crystal; space group; case; functional; calculated VBM–CBM gap [eV]; measured
MgAg3; -; slab cut parallel to the (0001) plane, ~7 Å thick; HSE06 hybrid DFT; 0.00; -
Ca2Pd6Sb; C2/m; -; HSE06 hybrid DFT; 0.00; -
CrRu2; C2/m; -; HSE03; 0.00; -
Ru4Rh3Ni; P-6m2; -; HSE06 hybrid DFT; 0.00; -
Hf2ZnSi; P21/m; (010) surface, 9.2 Å film; DFT (PBEsol); 0.00; -
TiNb2C (10-10) surface; P63/mmc; film thickness 5.3 Å; HISS; 0.00; -
WCu4Al3; -; slab cut parallel to the (110) plane, ~8 Å thick; optB86b-vdW; 0.00; -
RhSbO4; I41md; -; HSE06 hybrid DFT; 1.98; -
SrAu4ZnIn; -; (100) film, about 7 Å thick, with Pt for the outermost Au; GAM; 0.00; -
RbCuC2; P4/mmm; (110) surface, 12.6 Å film; HSE06 hybrid DFT; 3.11; -
Mg2Y2Cu (100) surface; Ibam; film thickness 9.5 Å; HSE06 hybrid DFT; 0.00; -
PdTl2; I4/mcm; -; HSE06 hybrid DFT; 0.00; band gap = 0 eV (C16, a metal, no gap)